Calculations on NiAl [Pm-3m] (in tension along [111], other stresses relaxed) with r2SCAN (remark: past the first instability in r2SCAN) yield a transverse strain (perpendicular to the load and to [1-10], at 30% tensile strain) of -5.7 %.
With r2SCAN, we obtain for GaN (gallium nitride) [P6_3mc, hexagonal] (WZ, [10-10] tension, other σ_ij = 0) a transverse strain (along [-12-10], at 1% tensile strain) of -0.3 %, a transverse strain (along [-12-10], at 2.5% tensile strain) of -0.7 %, a transverse strain (along [-12-10], at 5% tensile strain) of -1.3 %, a transverse strain (along [-12-10], at 7.5% tensile strain) of -1.8 %, a transverse strain (along [-12-10], at 10% tensile strain) of -2.2 % and a transverse strain (along [-12-10], at 12.5% tensile strain) of -2.5 %.
Calculations on Co (cobalt) [P6_3/mmc, hexagonal] (under [0001] uniaxial compressive stress) with PBEsol yield a transverse strain (along [2-1-10], at 0.8% compressive strain) of 0.2 %, a transverse strain (along [2-1-10], at 2% compressive strain) of 0.5 %, a transverse strain (along [2-1-10], at 4% compressive strain) of 1.0 %, a transverse strain (along [2-1-10], at 6% compressive strain) of 1.6 %, a transverse strain (along [2-1-10], at 8% compressive strain) of 2.4 % and a transverse strain (along [2-1-10], at 10% compressive strain) of 3.3 %.
With r2SCAN, we obtain for TaAl3 (tantalum trialuminide) [I4/mmm, tetragonal] (D022 structure, in tension along [001], other stresses relaxed) a transverse strain (perpendicular to the load and to [100], at 1% tensile strain) of -0.2 %, a transverse strain (perpendicular to the load and to [100], at 2.5% tensile strain) of -0.4 %, a transverse strain (perpendicular to the load and to [100], at 5% tensile strain) of -0.6 %, a transverse strain (perpendicular to the load and to [100], at 7.5% tensile strain) of -0.9 %, a transverse strain (perpendicular to the load and to [100], at 10% tensile strain) of -1.1 % and a transverse strain (perpendicular to the load and to [100], at 12.5% tensile strain) of -1.2 %.